Computed values

r²SCAN+rVV10 predicts that a C atom (in C9H24HfN3; bonded to 2 H, N and C; one of 3 alike) of the adsorbed product of the step O-H* + Hf(NEtMe)4 → O-Hf(NEtMe)3* + HNEtMe on hydroxylated (0001) surface of α-Al₂O₃ with OH coverages of 5.1 nm⁻² (terminal) and 5.1 nm⁻² (bridging) (areal coverage of 0.73 per square nanometer) (remark: the product may have lower forms) has an internuclear distance of the carbon-hydrogen bond of 1.10 Å, an internuclear distance of the carbon-nitrogen bond of 1.45 Å, a bond length d(C-C) of 1.52 Å and a z − z(top heavy atom of the adsorbate-free surface) of 3.3 Å. r²SCAN+rVV10 gives a C atom (in C6H18N3Zr; bonded to 2 H, N and C; one of 2 alike) of the adsorbed product of the step O-Zr(NEtMe)3* + NH3 → O-Zr(NH2)(NEtMe)2* + HNEtMe (earlier: Zr(NEtMe)4 binds at O-H and loses NEtMe as HNEtMe) on α-cristobalite SiO₂(101) surface with 4.9 single silanol groups per nm² (areal coverage of 0.61 per square nanometer) (remark: the product may have lower forms) an internuclear distance of the carbon-hydrogen bond of 1.10 Å, an internuclear distance of the carbon-nitrogen bond of 1.46 Å, a bond length d(C-C) of 1.53 Å and a z − z(top heavy atom of the adsorbate-free surface) of 2.2 Å.